Relaxed structures from a DFT study of interstitial H in amorphous In-Y oxide (In:Y = 5:1)

They can include metastable forms and reference structures, such as a clean host or a free molecule. Learned potentials proposed many of the starting structures, and made any amorphous part.

A periodic cell (HIn50O90Y10, charge +1), relaxed in r2SCAN:
151
Lattice="12.6738 0 0 0 12.6738 0 0 0 12.6738" pbc="T T T"
In 10.922 8.404 0.168
O 5.184 1.289 0.326
In 10.288 5.354 0.614
O 0.489 11.195 0.605
O 8.364 2.038 0.857
O 3.931 6.778 0.883
O 7.148 7.404 1.113
O 9.935 10.123 1.105
O 5.875 4.227 1.188
In 1.194 0.394 1.308
In 10.374 1.939 1.293
O 0.655 2.473 1.3
Y 7.684 9.703 1.33
In 1.815 7.428 1.408
O 5.439 9.553 1.397
O 12.513 8.37 1.545
O 2.55 9.46 1.606
O 10.173 7.147 1.764
O 7.818 11.929 1.791
O 10.867 0.02 1.861
In 3.933 4.776 1.9
O 3.107 12.509 2.064
O 8.994 4.754 2.155
O 1.781 5.42 2.168
In 7.388 3.343 2.25
In 5.282 7.627 2.343
In 4.333 1.419 2.433
In 8.362 6.777 2.765
Y 0.723 10.097 2.753
Y 4.092 10.659 2.767
O 3.168 3.088 2.925
In 9.812 10.992 3.038
O 6.205 1.83 3.055
In 0.826 3.65 3.054
O 10.838 2.565 3.207
O 0.515 12.314 3.183
O 4.277 6.102 3.493
Y 11.657 7.384 3.539
O 8.273 9.548 3.47
In 7.398 0.26 3.582
O 1.263 7.935 3.584
O 11.945 5.007 3.704
O 6.699 7.125 3.884
In 11.661 0.86 4.003
O 11.438 9.814 3.952
O 5.874 11.512 4.027
In 9.938 4.275 4.107
In 2.321 6.349 4.249
O 8.006 3.528 4.292
O 4.783 9.027 4.301
O 9.484 12.671 4.332
O 0.855 2.02 4.414
O 9.651 6.522 4.392
O 2.293 10.614 4.359
O 3.813 0.859 4.709
In 6.783 9.566 4.948
In 1.852 12.666 4.892
O 1.665 4.593 5.068
Y 3.013 2.888 5.37
O 4.865 4.055 5.501
Y 5.474 6.233 5.51
O 7.044 1.035 5.647
O 12.258 6.974 5.644
In 3.168 9.284 5.761
O 12.407 12.467 5.755
In 6.723 3.17 5.891
In 12.421 4.899 5.911
O 3.389 7.133 5.863
In 11.531 10.595 5.889
In 5.184 12.366 5.902
O 10.253 4.61 6.276
In 8.892 6.443 6.303
O 9.53 10.745 6.262
In 8.678 0.001 6.49
O 7.46 8.182 6.472
O 7.244 5.253 6.563
O 6.771 11.007 6.636
O 2 1.149 6.82
O 3.704 11.022 6.796
O 12.402 3.203 7.208
O 10.297 1.239 7.358
O 12.409 9.633 7.418
In 12.581 1.076 7.465
In 12.169 7.574 7.556
In 8.813 9.366 7.625
O 9.954 7.485 7.789
O 2.419 8.762 7.801
O 5.096 0.488 7.888
O 2.93 3.574 7.903
O 0.857 5.864 7.867
O 6.318 3.168 7.998
In 10.311 3.383 8.044
O 5.167 6.526 8.021
Y 2.934 6.704 7.982
H 3.713 3.936 8.349
In 3.279 1.449 8.474
O 7.958 0.155 8.553
In 6.77 5.067 8.722
In 6.25 11.358 8.709
In 0.903 3.992 8.822
In 2.92 10.528 8.756
In 6.045 8.122 9.04
O 12.069 12.281 9.025
O 8.811 4.433 9.142
O 9.949 10.541 9.052
O 7.467 9.666 9.219
In 6.373 1.563 9.262
In 9.956 0.098 9.38
O 0.752 1.949 9.423
O 11.5 4.624 9.527
O 4.821 9.885 9.461
In 12 10.033 9.464
O 7.644 6.827 9.56
O 11.97 7.804 9.61
O 2.815 12.466 9.606
O 10.154 2.141 9.939
O 2.709 6.08 10.047
Y 9.928 6.444 9.955
O 4.382 2.154 10.236
O 1.249 10.493 10.277
In 0.892 0.037 10.515
O 5.996 12.452 10.565
Y 0.589 6.443 10.769
In 8.909 10.082 10.848
In 11.901 2.74 10.929
O 5.871 5.085 10.93
O 7.174 2.257 11.094
In 8.857 3.388 11.067
O 0.848 4.137 11.105
O 5.477 7.823 11.175
In 4.089 0.299 11.413
O 11.206 9.988 11.428
O 9.328 12.211 11.404
In 4.08 6.178 11.536
O 9.084 8.105 11.551
O 8.815 5.327 11.787
In 7.269 6.733 11.759
In 5.263 9.81 11.771
O 12.078 0.785 11.87
In 5.445 3.232 11.97
O 11.423 6.47 11.956
O 1.673 7.85 12.013
O 7.192 10.532 12.039
O 3.647 10.986 12.019
O 2.166 0.979 12.094
In 1.847 9.931 12.26
In 1.944 3.028 12.42
Y 7.376 0.257 12.467
O 10.667 3.406 12.516
O 3.574 4.197 12.497
In 11.078 11.687 12.67

A periodic cell (HIn50O90Y10, charge +1), relaxed in HSE06:
151
Lattice="12.6738 0 0 0 12.6738 0 0 0 12.6738" pbc="T T T"
In 11.088 11.68 0.003
In 10.939 8.386 0.174
O 5.163 1.297 0.304
In 10.314 5.327 0.586
O 0.498 11.203 0.628
O 8.307 2.018 0.882
O 3.933 6.786 0.894
O 7.178 7.424 1.101
O 9.926 10.113 1.126
O 5.838 4.216 1.206
In 1.243 0.384 1.298
In 10.294 1.919 1.306
O 0.741 2.46 1.277
In 1.8 7.443 1.415
O 5.427 9.539 1.427
Y 7.666 9.744 1.354
O 12.492 8.379 1.589
O 2.539 9.468 1.624
O 10.201 7.101 1.755
O 7.753 11.94 1.759
O 10.864 0.021 1.852
In 3.908 4.791 1.904
O 8.988 4.728 2.113
O 3.147 12.503 2.064
O 1.782 5.439 2.173
In 7.35 3.343 2.251
In 5.308 7.605 2.336
In 4.338 1.429 2.415
In 8.375 6.741 2.728
Y 0.728 10.09 2.776
Y 4.091 10.643 2.801
O 3.19 3.096 2.943
O 6.2 1.806 3.047
In 0.878 3.651 3.009
In 9.836 10.958 3.059
O 10.743 2.51 3.222
O 0.547 12.321 3.177
O 4.241 6.124 3.497
Y 11.666 7.355 3.542
O 8.25 9.59 3.482
In 7.391 0.241 3.568
O 11.924 4.949 3.644
O 1.245 7.922 3.592
O 6.702 7.03 3.835
In 11.681 0.857 3.965
O 11.449 9.816 3.991
O 5.857 11.528 4.044
In 9.891 4.252 4.068
O 7.939 3.595 4.272
In 2.309 6.368 4.29
O 9.448 12.627 4.312
O 0.831 2.045 4.384
O 9.662 6.507 4.365
O 4.826 9.025 4.352
O 2.305 10.612 4.385
O 3.795 0.871 4.729
In 1.852 0.001 4.895
In 6.796 9.622 4.979
O 1.657 4.598 5.065
Y 3.011 2.899 5.353
O 4.851 4.059 5.524
Y 5.457 6.234 5.484
O 7.059 1.061 5.638
O 12.304 6.862 5.666
O 12.398 12.481 5.734
In 12.357 4.796 5.789
In 3.213 9.308 5.794
In 6.712 3.188 5.893
O 3.386 7.143 5.895
In 11.538 10.613 5.92
In 5.189 12.397 5.908
O 10.213 4.558 6.226
In 8.881 6.447 6.261
O 9.556 10.779 6.326
O 7.54 8.223 6.418
In 8.669 0.013 6.492
O 7.226 5.289 6.552
O 6.773 11.052 6.638
O 1.976 1.156 6.813
O 3.737 11.045 6.813
O 12.395 3.223 7.175
O 10.293 1.256 7.35
O 12.362 9.573 7.417
In 12.559 1.083 7.452
In 12.159 7.517 7.561
In 8.859 9.348 7.638
O 9.956 7.441 7.762
O 2.457 8.811 7.806
O 5.105 0.52 7.883
O 2.893 3.559 7.934
O 6.372 3.183 8.002
In 10.286 3.374 8.026
O 5.195 6.569 8.045
Y 2.967 6.766 8.041
O 0.905 5.965 8.144
In 3.285 1.448 8.448
H 3.651 3.941 8.393
O 7.968 0.162 8.558
In 6.783 5.095 8.7
In 6.28 11.365 8.712
In 0.851 3.99 8.799
In 2.957 10.55 8.773
O 12.054 12.265 8.984
O 8.805 4.44 9.115
In 6.062 8.136 9.093
O 9.961 10.516 9.089
O 7.488 9.666 9.198
In 6.371 1.577 9.261
In 9.958 0.082 9.39
O 0.687 1.949 9.399
O 11.457 4.567 9.507
O 4.851 9.902 9.471
In 12.003 10.004 9.475
O 7.657 6.83 9.572
O 11.93 7.802 9.614
O 2.804 12.484 9.585
O 10.124 2.125 9.935
Y 9.945 6.438 9.952
O 2.789 6.203 10.117
O 4.38 2.154 10.222
O 1.245 10.511 10.271
In 0.874 0.037 10.473
O 5.995 12.465 10.553
Y 0.628 6.464 10.727
In 11.874 2.726 10.918
In 8.916 10.07 10.865
In 8.845 3.402 11.017
O 5.905 5.087 10.965
O 7.17 2.273 11.091
O 0.841 4.132 11.065
O 5.522 7.839 11.208
In 4.087 0.299 11.39
O 9.329 12.19 11.412
O 9.117 8.097 11.539
O 11.227 9.981 11.457
In 4.152 6.172 11.575
O 12.073 0.757 11.818
O 8.842 5.319 11.768
In 7.317 6.746 11.76
In 5.262 9.809 11.799
O 11.452 6.453 11.945
In 5.443 3.231 11.976
O 1.593 7.892 12.047
O 7.187 10.517 12.036
O 3.643 10.976 11.985
O 2.164 0.966 12.061
In 1.955 3.013 12.345
In 1.835 9.949 12.265
Y 7.366 0.258 12.451
O 10.652 3.362 12.523
O 3.569 4.188 12.501

A periodic cell (HIn50O90Y10, charge +1), relaxed in r2SCAN:
151
Lattice="12.6738 0 0 0 12.6738 0 0 0 12.6738" pbc="T T T"
In 11.094 11.703 0.033
In 1.977 3.109 0.054
In 10.948 8.433 0.159
O 5.293 1.26 0.298
In 10.319 5.397 0.553
O 0.518 11.219 0.649
O 3.925 6.768 0.815
O 7.215 7.393 1.027
O 8.512 1.911 1.06
O 9.922 10.145 1.096
O 5.952 4.228 1.151
In 1.273 0.394 1.339
In 10.592 1.995 1.348
O 0.364 2.42 1.362
In 1.785 7.418 1.402
O 5.442 9.504 1.431
Y 7.683 9.682 1.351
O 12.509 8.44 1.572
O 2.547 9.441 1.616
O 10.211 7.16 1.746
In 3.973 4.758 1.777
O 7.822 11.907 1.85
O 10.939 0.002 1.96
O 3.2 12.385 2.021
O 3.004 2.896 2.111
O 9.076 4.73 2.143
O 1.777 5.359 2.091
In 7.449 3.317 2.228
In 5.344 7.521 2.193
In 4.375 1.34 2.308
In 8.41 6.735 2.714
Y 0.741 10.143 2.765
Y 4.104 10.562 2.837
In 0.653 3.749 3.025
In 9.765 11.014 3.03
O 6.145 1.89 3.095
O 11.005 2.585 3.341
O 0.714 12.445 3.313
O 4.308 6.034 3.417
O 1.276 7.844 3.548
O 8.264 9.565 3.495
In 7.383 0.319 3.58
Y 11.654 7.455 3.588
O 6.712 7.083 3.745
H 1.304 1.39 3.769
O 11.916 5.13 3.757
In 11.61 0.732 4.032
O 11.441 9.9 3.962
O 5.842 11.552 4.044
In 9.95 4.291 4.147
In 2.381 6.283 4.209
O 8.043 3.476 4.276
O 9.475 0.009 4.369
O 1.041 2.123 4.353
O 9.647 6.556 4.39
O 2.298 10.43 4.374
O 4.833 8.957 4.492
O 3.705 0.888 4.799
O 1.623 4.561 5.022
In 6.799 9.657 4.991
Y 5.555 6.354 5.449
In 2.007 12.296 5.353
O 7.037 1.063 5.64
O 4.794 4.105 5.583
Y 2.917 2.872 5.654
O 12.252 7.174 5.739
In 3.19 9.146 5.846
O 12.401 12.45 5.785
In 6.699 3.225 5.861
O 3.384 6.979 5.904
In 11.429 10.58 5.935
In 5.184 12.474 5.915
In 12.418 5.079 5.993
O 10.286 4.672 6.283
In 8.955 6.508 6.33
O 9.424 10.742 6.282
In 8.663 0.044 6.519
O 7.283 5.294 6.473
O 7.399 8.209 6.452
O 6.623 11.049 6.67
O 3.382 11.116 6.741
O 1.933 1.095 6.934
O 12.387 3.18 7.143
O 10.286 1.234 7.367
O 12.566 9.891 7.432
In 12.529 1.052 7.53
In 0.324 7.847 7.53
O 0.943 5.793 7.745
In 8.776 9.345 7.682
O 9.902 7.571 7.825
O 2.368 8.607 7.772
O 5.041 0.559 7.901
O 2.827 3.594 7.871
Y 3.193 5.9 7.864
O 6.561 3.16 7.989
In 10.367 3.401 8.02
O 5.281 6.518 7.965
O 7.957 0.163 8.567
In 3.254 1.588 8.595
In 6.867 5.103 8.665
In 6.203 11.397 8.737
In 0.893 3.932 8.789
In 2.809 10.495 8.756
In 6.008 8.151 9.001
O 8.932 4.532 9.087
O 9.934 10.565 9.062
O 12.045 12.305 9.106
In 6.4 1.583 9.279
O 7.417 9.713 9.251
In 9.95 0.132 9.421
O 4.751 9.9 9.36
O 0.743 1.943 9.467
O 11.631 4.646 9.533
O 7.669 6.891 9.508
O 12.15 7.838 9.477
In 11.97 10.043 9.474
O 2.818 12.506 9.64
Y 10.026 6.543 9.845
O 10.236 2.187 9.921
O 2.744 6.117 9.947
O 4.48 2.161 10.274
O 1.244 10.501 10.291
In 0.91 0.06 10.57
O 6.013 12.458 10.58
Y 0.645 6.413 10.727
O 5.944 5.113 10.859
In 8.894 10.12 10.86
In 11.976 2.766 10.997
In 8.923 3.458 10.983
O 7.274 2.278 11.127
O 5.486 7.857 11.14
O 0.893 4.126 11.28
In 4.1 0.309 11.434
In 4.112 6.183 11.447
O 11.243 10.022 11.446
O 9.341 12.223 11.43
O 9.136 8.144 11.494
O 8.87 5.377 11.726
In 7.323 6.767 11.662
In 5.271 9.829 11.759
O 12.072 0.782 11.913
In 5.496 3.262 11.924
O 11.464 6.54 11.908
O 1.665 7.843 12.016
O 3.645 10.976 11.988
O 7.187 10.55 12.081
O 2.191 1.056 12.17
O 3.642 4.256 12.349
In 1.851 9.921 12.275
Y 7.432 0.285 12.518
O 10.643 3.432 12.502

A periodic cell (HIn50O90Y10, charge +1), relaxed in HSE06:
151
Lattice="12.6738 0 0 0 12.6738 0 0 0 12.6738" pbc="T T T"
In 1.986 3.092 0.031
In 11.105 11.7 0.032
O 5.302 1.249 0.24
In 10.943 8.429 0.179
In 10.308 5.387 0.544
O 0.529 11.229 0.671
O 3.93 6.765 0.797
O 8.501 1.919 1.039
O 7.228 7.409 1.019
O 9.902 10.14 1.105
O 5.933 4.18 1.154
In 1.309 0.391 1.351
In 10.563 1.992 1.35
O 0.399 2.412 1.364
In 1.776 7.432 1.416
Y 7.659 9.721 1.381
O 5.425 9.495 1.456
O 12.49 8.447 1.609
O 2.536 9.453 1.63
O 10.212 7.136 1.747
In 3.964 4.764 1.753
O 7.786 11.924 1.825
O 10.922 0.004 1.939
O 3.234 12.401 2.046
O 3.038 2.893 2.062
O 9.066 4.721 2.136
O 1.784 5.367 2.089
In 4.415 1.359 2.206
In 7.444 3.302 2.228
In 5.356 7.503 2.167
In 8.409 6.717 2.704
Y 0.739 10.142 2.782
Y 4.095 10.562 2.87
In 0.672 3.753 3.009
In 9.782 10.998 3.033
O 6.16 1.847 3.063
O 10.981 2.56 3.335
O 0.713 12.452 3.308
O 4.301 6.035 3.395
O 1.277 7.824 3.55
O 8.238 9.62 3.512
In 7.377 0.281 3.582
Y 11.659 7.431 3.592
O 11.915 5.103 3.748
O 6.703 7.057 3.72
H 1.316 1.387 3.773
In 11.614 0.72 4.006
O 11.442 9.915 3.985
In 9.947 4.282 4.141
O 5.832 11.553 4.059
In 2.393 6.281 4.212
O 1.075 2.143 4.331
O 8.03 3.496 4.269
O 9.644 6.546 4.377
O 2.293 10.438 4.392
O 9.481 12.661 4.354
O 4.831 8.979 4.527
O 3.693 0.881 4.886
O 1.627 4.566 5.011
In 6.786 9.67 5.017
Y 5.545 6.321 5.422
In 2.018 12.297 5.396
O 7.062 1.062 5.633
O 4.814 4.083 5.562
Y 2.916 2.878 5.665
O 12.248 7.152 5.737
O 12.401 12.469 5.779
In 6.712 3.23 5.863
O 3.402 6.974 5.899
In 3.19 9.15 5.863
In 11.427 10.613 5.946
In 5.198 12.494 5.925
In 12.422 5.068 5.979
O 10.288 4.666 6.268
In 8.959 6.518 6.313
O 9.441 10.787 6.344
O 7.465 8.236 6.426
In 8.691 0.082 6.523
O 7.283 5.315 6.468
O 6.569 11.043 6.682
O 3.332 11.103 6.775
O 1.91 1.116 6.955
O 12.381 3.192 7.143
O 10.289 1.264 7.37
O 12.505 9.859 7.444
In 12.515 1.067 7.531
In 0.296 7.832 7.531
O 0.945 5.789 7.736
In 8.802 9.345 7.695
O 9.891 7.553 7.831
O 2.343 8.591 7.763
O 5.045 0.575 7.9
O 2.829 3.612 7.879
Y 3.175 5.957 7.887
O 6.6 3.166 7.985
In 10.375 3.418 8.022
O 5.28 6.528 7.978
O 7.973 0.162 8.561
In 3.262 1.593 8.582
In 6.878 5.116 8.647
In 6.209 11.386 8.74
In 0.889 3.936 8.776
In 2.809 10.478 8.771
In 6.008 8.152 9.026
O 8.941 4.542 9.083
O 9.939 10.547 9.105
O 12.035 12.309 9.089
O 7.422 9.705 9.238
In 6.409 1.582 9.263
O 4.751 9.892 9.349
In 9.953 0.129 9.435
O 0.717 1.96 9.47
O 11.638 4.638 9.534
O 7.66 6.886 9.518
O 12.155 7.824 9.485
In 11.97 10.031 9.495
O 2.808 12.519 9.631
Y 10.026 6.545 9.846
O 10.231 2.189 9.923
O 2.738 6.161 9.97
O 4.49 2.154 10.255
O 1.245 10.511 10.288
In 0.904 0.073 10.546
O 6.022 12.461 10.557
Y 0.639 6.418 10.759
O 5.949 5.118 10.868
In 8.88 10.111 10.873
In 11.97 2.769 10.996
In 8.923 3.462 10.964
O 7.276 2.291 11.105
O 5.494 7.859 11.153
O 0.886 4.124 11.293
In 4.103 0.295 11.392
In 4.131 6.167 11.439
O 9.342 12.203 11.432
O 9.15 8.141 11.479
O 11.272 10.012 11.478
O 8.868 5.368 11.721
In 7.338 6.774 11.66
In 5.262 9.806 11.804
O 12.072 0.768 11.879
In 5.498 3.261 11.901
O 11.456 6.539 11.92
O 3.645 10.96 11.963
O 1.615 7.869 12.05
O 7.172 10.534 12.085
O 2.205 1.042 12.17
O 3.645 4.248 12.327
In 1.839 9.937 12.285
Y 7.438 0.291 12.499
O 10.645 3.423 12.509

A periodic cell (HIn50O90Y10, charge -1), relaxed in r2SCAN:
151
Lattice="12.6738 0 0 0 12.6738 0 0 0 12.6738" pbc="T T T"
In 11.085 11.708 0.037
In 1.956 3.111 0.087
In 10.899 8.438 0.178
O 5.244 1.279 0.276
In 10.258 5.423 0.585
O 0.492 11.215 0.638
O 3.904 6.763 0.773
O 8.504 1.953 0.936
O 5.948 4.167 1.122
O 7.121 7.397 1.05
O 9.899 10.192 1.11
O 5.439 9.617 1.236
In 10.562 1.987 1.34
In 1.209 0.392 1.38
O 0.323 2.399 1.393
In 1.759 7.393 1.355
Y 7.652 9.733 1.386
O 12.476 8.387 1.55
O 2.494 9.438 1.522
In 4.006 4.776 1.735
O 10.105 7.197 1.765
O 7.671 11.945 1.786
O 10.974 0.021 1.98
O 3.159 12.443 1.954
O 2.981 2.935 2.115
O 8.992 4.753 2.139
O 1.792 5.352 2.068
In 7.434 3.26 2.216
In 5.219 7.64 2.191
In 4.338 1.381 2.304
Y 4.072 10.616 2.621
In 8.29 6.738 2.751
Y 0.755 10.053 2.777
O 6.151 1.812 3.046
In 0.723 3.706 3.072
In 9.833 11.076 3.058
O 10.805 2.539 3.343
O 0.711 12.27 3.31
O 4.418 5.925 3.426
H 4.172 8.565 3.427
O 1.237 7.791 3.508
O 8.283 9.713 3.517
In 7.278 0.186 3.618
Y 11.616 7.4 3.58
O 11.887 5.074 3.721
O 6.667 7.433 3.8
In 11.861 0.899 4.023
O 11.446 9.851 3.952
In 9.884 4.279 4.136
In 2.46 6.285 4.137
O 5.73 11.36 4.075
O 7.902 3.605 4.265
O 2.437 10.394 4.311
O 0.91 2.107 4.411
O 9.598 6.504 4.37
O 9.302 12.659 4.37
O 3.737 0.91 4.724
O 1.63 4.604 4.991
In 6.923 9.608 5.108
In 1.99 12.367 5.165
Y 5.567 6.516 5.527
O 6.929 1.103 5.631
Y 2.785 2.816 5.603
O 4.66 4.137 5.744
O 12.174 7.144 5.736
O 12.402 12.46 5.773
In 6.582 3.272 5.863
O 3.287 6.96 5.889
In 3.24 9.177 5.9
In 11.451 10.608 5.894
In 5.127 12.425 5.919
In 12.418 5.047 5.953
O 5.235 8.746 5.956
O 10.276 4.623 6.271
In 9.044 6.466 6.375
O 9.491 10.769 6.359
In 8.584 0.03 6.5
O 7.275 5.339 6.489
O 7.766 8.191 6.463
O 6.782 11.198 6.648
O 3.329 11.223 6.7
O 1.927 1.077 6.897
O 12.36 3.183 7.169
O 10.263 1.231 7.382
O 12.467 9.838 7.432
In 12.529 1.053 7.51
In 0.31 7.818 7.52
O 0.942 5.772 7.697
In 8.965 9.3 7.747
Y 3.215 5.752 7.756
O 2.304 8.702 7.771
O 5.039 0.539 7.905
O 2.758 3.531 7.861
O 10.041 7.476 7.91
O 6.561 3.177 7.997
In 10.342 3.379 8.033
O 5.255 6.48 7.997
In 3.253 1.569 8.546
O 7.961 0.203 8.602
In 6.871 5.118 8.672
In 2.813 10.559 8.717
In 6.269 11.405 8.714
In 0.873 3.944 8.799
In 6 8.187 8.877
O 8.931 4.522 9.122
O 9.967 10.576 9.119
O 12.052 12.31 9.095
O 7.451 9.7 9.202
In 6.379 1.589 9.263
O 4.768 9.953 9.313
In 9.958 0.148 9.413
O 0.696 1.96 9.479
O 7.661 6.911 9.5
O 12.21 7.845 9.512
In 11.997 10.03 9.488
O 11.634 4.664 9.56
O 2.787 12.535 9.633
O 10.216 2.201 9.949
O 2.705 6.022 9.871
Y 10.023 6.504 9.896
O 4.457 2.16 10.245
O 1.241 10.538 10.278
In 0.885 0.091 10.578
O 5.983 12.437 10.582
Y 0.637 6.394 10.733
O 5.917 5.127 10.853
In 8.904 10.119 10.873
In 11.954 2.787 11.015
In 8.896 3.445 11.042
O 7.233 2.284 11.099
O 5.448 7.88 11.057
O 0.864 4.128 11.335
In 4.061 0.323 11.426
In 4.073 6.201 11.379
O 9.349 12.239 11.428
O 9.119 8.136 11.511
O 11.244 10.008 11.463
In 7.269 6.803 11.653
In 5.291 9.878 11.663
O 8.809 5.381 11.752
O 12.037 0.8 11.919
In 5.463 3.266 11.892
O 11.443 6.532 11.937
O 1.682 7.832 11.97
O 7.226 10.542 12.046
O 3.627 10.986 11.956
O 2.148 1.064 12.178
In 1.825 9.93 12.229
O 3.616 4.26 12.322
Y 7.397 0.282 12.48
O 10.634 3.467 12.524

A periodic cell (HIn50O90Y10, charge -1), relaxed in HSE06:
151
Lattice="12.6738 0 0 0 12.6738 0 0 0 12.6738" pbc="T T T"
In 11.095 11.707 0.049
In 1.96 3.098 0.07
O 5.251 1.282 0.217
In 10.898 8.432 0.195
In 10.262 5.398 0.57
O 0.498 11.228 0.661
O 3.909 6.763 0.765
O 8.47 1.924 0.985
O 7.138 7.411 1.036
O 5.924 4.128 1.133
O 9.883 10.203 1.127
O 5.423 9.609 1.253
In 1.267 0.383 1.376
In 10.507 1.975 1.381
O 0.355 2.373 1.409
In 1.76 7.413 1.37
Y 7.631 9.769 1.387
O 2.48 9.461 1.53
O 12.46 8.402 1.584
In 3.992 4.784 1.72
O 7.548 11.947 1.74
O 10.126 7.161 1.758
O 10.97 0.018 1.994
O 3.218 12.447 1.952
O 3.001 2.934 2.068
O 8.998 4.733 2.131
O 1.793 5.364 2.053
In 4.376 1.406 2.192
In 7.418 3.259 2.237
In 5.234 7.619 2.188
In 8.31 6.72 2.728
Y 4.07 10.604 2.653
Y 0.756 10.053 2.796
O 6.13 1.807 3.049
In 0.756 3.733 3.047
In 9.839 11.055 3.083
O 0.775 12.275 3.311
O 10.783 2.501 3.373
O 4.388 5.909 3.422
H 4.146 8.526 3.381
O 1.24 7.779 3.504
O 8.248 9.726 3.505
In 7.229 0.164 3.595
Y 11.629 7.376 3.582
O 11.889 5.052 3.713
O 6.672 7.329 3.761
In 11.964 0.93 3.979
O 11.448 9.878 3.981
In 9.885 4.269 4.138
O 5.708 11.366 4.099
In 2.469 6.301 4.159
O 7.898 3.619 4.271
O 2.44 10.379 4.337
O 0.947 2.154 4.387
O 9.612 6.496 4.355
O 9.185 12.597 4.352
O 3.722 0.908 4.804
O 1.637 4.617 4.982
In 6.928 9.65 5.12
In 2.023 12.349 5.206
Y 5.557 6.508 5.504
O 6.918 1.123 5.642
Y 2.786 2.822 5.611
O 12.193 7.129 5.734
O 12.408 12.486 5.75
O 4.669 4.128 5.757
O 5.233 8.729 5.829
In 6.583 3.278 5.869
In 12.427 5.043 5.94
O 3.292 6.957 5.917
In 3.257 9.182 5.927
In 11.454 10.648 5.913
In 5.135 12.453 5.939
O 10.282 4.631 6.26
In 9.044 6.484 6.348
O 7.823 8.241 6.412
O 9.513 10.818 6.414
In 8.567 0.051 6.491
O 7.276 5.37 6.49
O 3.333 11.219 6.724
O 6.764 11.211 6.66
O 1.904 1.089 6.913
O 12.352 3.189 7.157
O 10.252 1.25 7.378
O 12.403 9.804 7.443
In 12.511 1.063 7.503
In 0.313 7.81 7.521
O 0.958 5.769 7.694
In 8.982 9.307 7.748
Y 3.222 5.756 7.782
O 2.281 8.737 7.765
O 5.04 0.551 7.918
O 2.751 3.538 7.876
O 10.008 7.463 7.915
O 6.587 3.193 8.004
In 10.344 3.385 8.02
O 5.259 6.506 8.016
In 3.259 1.574 8.536
O 7.968 0.205 8.601
In 6.887 5.137 8.65
In 2.825 10.561 8.736
In 6.283 11.399 8.727
In 0.851 3.941 8.781
In 6 8.18 8.955
O 8.944 4.53 9.105
O 12.04 12.315 9.066
O 7.459 9.691 9.186
O 9.973 10.557 9.153
In 6.386 1.596 9.254
O 4.776 9.951 9.305
In 9.959 0.143 9.413
O 0.667 1.976 9.482
O 7.656 6.901 9.526
O 12.219 7.828 9.51
In 11.996 10.012 9.506
O 11.64 4.66 9.561
O 2.774 12.548 9.62
O 10.218 2.202 9.942
O 2.711 6.058 9.893
Y 10.03 6.505 9.892
O 4.465 2.159 10.229
O 1.233 10.552 10.277
In 0.874 0.099 10.548
O 5.99 12.452 10.565
Y 0.637 6.394 10.757
O 5.924 5.136 10.873
In 8.902 10.11 10.883
In 11.946 2.776 11.027
In 8.901 3.454 11.001
O 7.242 2.303 11.088
O 5.453 7.881 11.086
In 4.064 0.316 11.386
O 0.842 4.124 11.362
In 4.09 6.184 11.384
O 9.354 12.224 11.43
O 9.138 8.135 11.505
O 11.268 10.001 11.494
O 8.823 5.37 11.741
In 7.29 6.797 11.665
In 5.275 9.856 11.718
O 12.043 0.773 11.883
In 5.467 3.271 11.877
O 11.441 6.527 11.944
O 3.617 10.974 11.908
O 1.634 7.856 12.001
O 7.21 10.525 12.025
O 2.163 1.058 12.169
In 1.807 9.946 12.237
O 3.617 4.253 12.308
Y 7.396 0.284 12.457
O 10.616 3.426 12.541
